Relaxed structures from a DFT study of vanadium (V, which isn't a vacancy) on Si's site next to interstitial C in SiC (P63mc); 4H polytype, on the quasi-cubic site of Si

They can include metastable forms, forms that only their symmetry keeps from distorting, and reference structures, such as a clean host or a free molecule. Many lattices were held, and may come from another functional. Learned potentials proposed many of the starting structures, and made any amorphous part.

A supercell with the defect (81 C, 79 Si and 1 V atoms, charge +1, net moment 2 μB), relaxed in HSE06:
161
Lattice="-6.1558 10.6622 0 7.6948 -2.6655 -10.0772 -12.3116 -5.3311 0" pbc="T T T"
Si -3.077 -5.316 -10.054
Si 0.005 -5.32 -10.055
Si -6.143 -0.008 -10.054
Si 3.078 0 -10.07
Si -4.602 2.661 -10.053
Si 3.066 5.319 -10.052
Si 1.524 7.991 -10.052
Si -7.695 2.664 -10.049
C -6.12 -5.319 -8.226
C -3.068 -5.324 -8.175
C -4.612 -2.662 -8.19
C -1.537 -2.664 -8.185
C 1.531 -2.699 -8.225
C 4.622 -2.699 -8.227
C -7.667 -2.64 -8.225
C -9.239 -0.003 -8.17
C -6.148 0.005 -8.175
C -3.085 0.003 -8.189
C -0.034 0.011 -8.226
C -10.777 2.663 -8.17
C -7.695 2.663 -8.171
C -4.611 2.665 -8.173
C -1.543 2.666 -8.193
C 1.512 2.686 -8.227
C -6.155 5.328 -8.176
C -3.079 5.328 -8.193
C -0.005 5.328 -8.193
C 3.079 0.001 -8.123
Si -4.6 -6.218 -7.552
Si -0.009 -3.566 -7.551
Si -6.148 -3.55 -7.57
Si -3.076 -3.549 -7.551
Si -7.686 -0.874 -7.551
Si -4.616 -0.887 -7.552
Si -1.557 -0.887 -7.558
Si 1.431 -0.95 -7.628
Si 4.723 -0.95 -7.631
Si -3.077 1.775 -7.552
Si -0.008 1.779 -7.571
Si 3.078 1.899 -7.631
Si -4.614 4.442 -7.551
Si -1.542 4.44 -7.56
Si 1.526 4.45 -7.553
Si -3.08 7.1 -7.57
Si 0 7.093 -7.553
Si -9.236 1.775 -7.543
Si -6.151 1.779 -7.545
Si -7.691 4.441 -7.546
V 3.081 0.003 -5.881
C -7.528 -6.316 -5.769
C -9.234 -3.362 -5.769
C 1.368 -0.986 -5.768
C -6.159 -3.556 -5.673
C -3.078 -3.552 -5.66
C -10.787 -0.877 -5.66
C -7.681 -0.869 -5.656
C -4.624 -0.888 -5.659
C -1.566 -0.884 -5.661
C -12.309 1.759 -5.66
C -9.235 1.775 -5.653
C -6.153 1.784 -5.655
C -3.08 1.776 -5.658
C 0 1.775 -5.671
C -10.749 4.447 -5.658
C -7.692 4.436 -5.656
C -4.615 4.442 -5.658
C -1.543 4.44 -5.664
C -6.167 7.084 -5.657
C -3.08 7.109 -5.671
Si -6.13 -5.331 -5.047
Si -4.616 -2.665 -5.045
Si -1.54 -2.663 -5.042
Si -7.683 -2.643 -5.048
Si -9.236 -0.001 -5.039
Si -6.15 0.012 -5.037
Si -3.092 0.001 -5.038
Si -0.025 -0.002 -5.049
Si -10.774 2.665 -5.04
Si -7.695 2.664 -5.035
Si -4.614 2.669 -5.038
Si -1.542 2.666 -5.043
Si 1.528 2.681 -5.047
Si -9.22 5.333 -5.041
Si -6.158 5.319 -5.037
Si -3.078 5.329 -5.043
Si -0.005 5.329 -5.04
Si -4.631 7.977 -5.048
Si -1.531 7.979 -5.047
C -9.236 -5.331 -4.132
C -4.619 -2.67 -3.156
C -12.309 0.001 -3.152
C -10.778 2.666 -3.151
C -9.233 5.331 -3.154
C -7.691 7.999 -3.153
C -10.766 -2.674 -3.148
C -7.7 -2.673 -3.149
C -9.236 -0.005 -3.149
C -6.155 0.001 -3.146
C -3.082 -0.001 -3.147
C 0.007 -0.003 -3.149
C -13.855 2.674 -3.149
C -7.696 2.665 -3.146
C -4.616 2.666 -3.148
C -1.537 2.665 -3.149
C -12.32 5.329 -3.148
C -6.158 5.327 -3.147
C -3.076 5.333 -3.149
C -4.615 8.004 -3.148
C -9.235 -5.332 -2.816
Si -12.311 -1.768 -2.524
Si -9.232 -1.775 -2.51
Si -6.15 -1.773 -2.526
Si -3.078 -1.782 -2.528
Si -13.843 0.885 -2.524
Si -10.77 0.89 -2.52
Si -7.697 0.887 -2.523
Si -4.617 0.893 -2.518
Si -1.546 0.887 -2.524
Si -12.309 3.553 -2.51
Si -9.237 3.556 -2.526
Si -6.154 3.55 -2.519
Si -3.079 3.553 -2.521
Si -10.764 6.219 -2.522
Si -7.697 6.221 -2.527
Si -4.621 6.213 -2.523
Si -6.159 8.883 -2.51
Si -10.86 -4.394 -2.428
Si -7.607 -4.393 -2.43
Si -15.391 3.454 -2.428
C -10.79 -4.433 -0.566
C -12.3 -1.771 -0.633
C -9.23 -1.779 -0.615
C -6.155 -1.785 -0.634
C -13.839 0.894 -0.633
C -10.768 0.891 -0.625
C -7.696 0.887 -0.631
C -4.617 0.892 -0.616
C -1.538 0.886 -0.629
C -15.39 3.532 -0.567
C -12.314 3.557 -0.616
C -9.241 3.559 -0.636
C -6.153 3.551 -0.617
C -3.076 3.554 -0.617
C -13.832 6.228 -0.569
C -10.773 6.217 -0.626
C -7.701 6.222 -0.637
C -4.617 6.221 -0.629
C -9.235 8.876 -0.637
C -6.154 8.886 -0.614
Si -13.835 -2.662 -0.025
Si -15.378 0.01 -0.025
Si -12.305 0.003 -0.004
Si -9.233 0.002 0.001
Si -6.16 -0.012 -0.026
Si -3.078 -0.016 -0.027
Si -10.773 2.666 -0.002
Si -7.71 2.668 -0.027
Si -9.236 5.33 -0.007
Si -6.169 5.337 -0.027
Si -10.773 7.992 -0.006
Si -7.7 7.993 -0.005

A supercell with the defect (81 C, 79 Si and 1 V atoms, charge +1), relaxed in HSE06:
161
Lattice="-6.1558 10.6622 0 7.6948 -2.6655 -10.0772 -12.3116 -5.3311 0" pbc="T T T"
Si 0.002 -5.331 -10.075
Si 4.621 -2.658 -10.072
Si -6.146 -0.011 -10.068
Si 3.075 0.001 -10.061
Si 6.158 -0.008 -10.071
Si -4.604 2.666 -10.068
Si 3.074 5.326 -10.074
C -6.165 -5.331 -8.156
C -3.078 -5.339 -8.202
C -4.622 -2.668 -8.187
C -1.549 -2.666 -8.192
C 1.516 -2.697 -8.223
C -7.677 -2.632 -8.22
C 4.608 -2.65 -8.157
C -9.244 0.003 -8.186
C -6.154 0.008 -8.185
C -3.1 0.006 -8.196
C -0.066 0.022 -8.242
C -10.771 2.67 -8.196
C -7.696 2.663 -8.192
C -4.617 2.672 -8.183
C -1.556 2.678 -8.196
C 1.487 2.708 -8.243
C -6.163 5.327 -8.189
C -3.088 5.343 -8.189
C -0.019 5.349 -8.2
C 3.048 0.019 -8.081
Si -4.603 -6.224 -7.554
Si -3.085 -3.56 -7.564
Si -0.024 -3.572 -7.555
Si -6.16 -3.543 -7.553
Si 1.37 -0.953 -7.641
Si -7.692 -0.862 -7.554
Si -4.628 -0.887 -7.556
Si -1.583 -0.887 -7.567
Si -9.234 1.78 -7.559
Si -6.155 1.783 -7.556
Si -3.089 1.78 -7.558
Si -0.028 1.792 -7.581
Si 3.05 1.95 -7.641
Si -7.697 4.435 -7.561
Si -4.623 4.446 -7.556
Si -1.552 4.453 -7.562
Si 1.513 4.473 -7.567
Si -3.094 7.109 -7.552
Si 0.004 7.11 -7.555
Si 4.641 -0.9 -7.534
V 2.877 0.112 -5.927
C -9.281 -3.309 -5.774
C 1.291 -0.972 -5.778
C -6.173 -3.552 -5.661
C -3.089 -3.559 -5.669
C -10.8 -0.851 -5.676
C -7.688 -0.867 -5.661
C -4.638 -0.886 -5.662
C -1.604 -0.886 -5.673
C -12.299 1.765 -5.663
C -9.232 1.778 -5.665
C -6.156 1.786 -5.661
C -3.091 1.78 -5.662
C -0.024 1.788 -5.682
C -10.741 4.436 -5.662
C -7.691 4.435 -5.667
C -4.621 4.446 -5.661
C -1.552 4.453 -5.665
C -6.176 7.087 -5.661
C -3.093 7.122 -5.658
C -7.615 -6.262 -5.469
Si -0.084 0.007 -5.06
Si 1.493 2.721 -5.058
Si -6.066 -5.307 -5.003
Si -4.621 -2.658 -5.04
Si -1.553 -2.664 -5.047
Si -7.707 -2.646 -5.042
Si -9.238 0.005 -5.046
Si -6.159 0.014 -5.038
Si -3.112 0.007 -5.037
Si -10.763 2.661 -5.036
Si -7.694 2.666 -5.04
Si -4.622 2.672 -5.039
Si -1.559 2.676 -5.044
Si -9.213 5.331 -5.042
Si -6.162 5.322 -5.04
Si -3.09 5.333 -5.036
Si -0.009 5.334 -5.036
Si -1.523 7.915 -5.002
Si -4.646 8 -5.043
C -8.632 -5.679 -4.506
C -10.756 -2.684 -3.174
C -7.694 -2.679 -3.157
C -4.61 -2.664 -3.151
C -9.232 -0.008 -3.157
C 0.014 -0.008 -3.175
C -10.766 2.656 -3.152
C -9.219 5.333 -3.157
C -7.694 8.002 -3.157
C -4.609 8.001 -3.156
C -9.077 -5.423 -3.117
C -12.301 -0.023 -3.147
C -6.151 0.002 -3.146
C -3.077 0.006 -3.144
C -13.827 2.618 -3.126
C -7.692 2.665 -3.148
C -4.616 2.665 -3.144
C -1.538 2.662 -3.149
C -12.26 5.332 -3.126
C -6.153 5.327 -3.148
C -3.073 5.323 -3.143
Si -10.722 -4.476 -2.588
Si -7.621 -4.432 -2.476
Si -12.303 -1.798 -2.52
Si -9.226 -1.784 -2.529
Si -6.151 -1.778 -2.531
Si -3.075 -1.769 -2.521
Si -13.831 0.856 -2.506
Si -10.767 0.879 -2.522
Si -7.696 0.886 -2.528
Si -4.614 0.894 -2.512
Si -1.529 0.888 -2.522
Si -15.363 3.482 -2.475
Si -12.294 3.543 -2.51
Si -3.079 3.547 -2.514
Si -9.232 3.557 -2.531
Si -6.151 3.551 -2.518
Si -10.74 6.226 -2.508
Si -7.691 6.225 -2.532
Si -4.614 6.217 -2.529
Si -6.151 8.882 -2.529
C -10.742 -4.464 -0.671
C -12.307 -1.792 -0.619
C -9.23 -1.782 -0.632
C -6.157 -1.783 -0.638
C -13.837 0.878 -0.622
C -10.772 0.885 -0.625
C -7.701 0.888 -0.634
C -4.618 0.897 -0.6
C -1.531 0.887 -0.621
C -15.382 3.529 -0.599
C -3.08 3.549 -0.6
C -12.312 3.555 -0.62
C -9.248 3.564 -0.643
C -6.156 3.553 -0.608
C -13.829 6.222 -0.6
C -10.765 6.229 -0.618
C -7.707 6.231 -0.644
C -4.617 6.221 -0.634
C -9.237 8.898 -0.619
C -6.154 8.883 -0.631
Si -12.296 -5.336 -0.018
Si -10.761 -2.684 -0.02
Si -15.38 0.011 -0.021
Si -12.305 -0.01 0
Si -9.238 -0.005 -0.008
Si -6.168 -0.014 -0.027
Si -10.779 2.665 -0.007
Si -7.723 2.671 -0.037
Si -15.374 5.318 -0.004
Si -9.238 5.337 -0.009
Si -6.176 5.349 -0.038
Si -10.776 8.002 -0.002
Si -7.7 8.004 -0.011
